Crystal & Symmetry & Case & Functional & Computed electronic band gap [eV] & lab value \\
\hline
Sr₃Mo₂Se₇ & I4/mmm & - & TPSS & 0.0 & - \\
P & Pa-3 & at 6 GPa & rev-vdW-DF2 & 0.0 & P (bulk phosphorene (black phosphorus)) at ambient pressure: band gap 0.3 eV (298 K, bulk) \\
Al₄BAs₅ & I4̄m2 & in the Al₄BP₅ lattice & optB88-vdW & 0.9 & - \\
CaSiP₂O₈ & C2/c & -2.4% [001] uniaxial strain & AM05 & 6.0 & - \\
Au₂In₂Sb & P3̄m1 & - & PBEsol+D3 & 0.0 & - \\
CaNi₂Sb₂O₄Se₂ & I4/mmm & +1.2% [110] uniaxial strain & r2SCAN+rVV10 & 0.0 & - \\
Ta₆InSn & Pm3̄ & - & hybrid DFT (HSE06) & 0.0 & - \\
ordered Si₀.₅Sn₀.₅ & P6₃mc & - & DFT (LDA) & 0.4 & - \\
HfAg & P4/nmm & under +2.25% shear between [100] and [001] & BLYP & 0.0 & - \\
Mg₅Pd₄Co & P4/mmm & - & r2SCAN+SOC & 0.0 & - \\
Ba₂Sc₂O₅ & Pbam & at 2 gigapascals & DFT (LDA) & 2.7 & - \\
Mg₂V₂O₇ (magnesium pyrovanadate) & P1̄ & +1% [010] uniaxial strain & DFT-PBEsol & 2.8 & - \\
Ag₂MnSiS₄ & I4̄2m & ferromagnetic alignment & B3LYP & 2.6 & - \\
YPdAl5 & P4/mmm & -1% uniaxial strain along [100] & v2-sregTM & 0.0 & - \\
Hf₂InSi₂ & Immm & in the Hf₂AlSi₂ lattice & SCAN+rVV10 & 0.0 & - \\
pentaerythritol (C₅H₁₂O₄) & - & - & DD-RSH-CAM & 9.7 & - \\